ordered Zr0.25Ti0.75AuAl (space group C2/m, #12)
functional: r²SCAN
remark: doubtful: the cell and its end members may not have kept one structure
energy of mixing from TiAuAl and ZrAuAl in the P63/mmc structure: 8.823 meV/atom